We ran ωB97M-V//ωB97X-D3(BJ) on gaseous Hf(NMe2)3 (name: tris(dimethylamido)hafnium) and found that its Hf(5d) character of the hole left by vertical ionisation is 53 %, its Hf(6s) character of the hole left by vertical ionisation is 35 %, its portion of the vertically ionised orbital falling outside the shells occupied in the free atoms is 7 % and its r_rms of the orbital vacated on vertical ionisation is 1.8 Å. We ran ωB97M-V//ωB97X-D3(BJ) on gaseous Hf(NMe2)2(OEt) (name: bis(dimethylamido)(ethoxo)hafnium) and found that its Hf(5d) character of the hole left by vertical ionisation is 58 %, its Hf(6s) character of the hole left by vertical ionisation is 36 % and its r_rms of the orbital vacated on vertical ionisation is 1.8 Å. When gaseous HfFCl2 (name: dichlorofluorohafnium) is calculated with ωB97M-V//ωB97X-D3(BJ), the Hf(5d) character of the hole left by vertical ionisation is 58 %, the Hf(6s) character of the hole left by vertical ionisation is 34 %, the portion of the vertically ionised orbital falling outside the shells occupied in the free atoms is 7 % and the r_rms of the orbital vacated on vertical ionisation is 1.6 Å.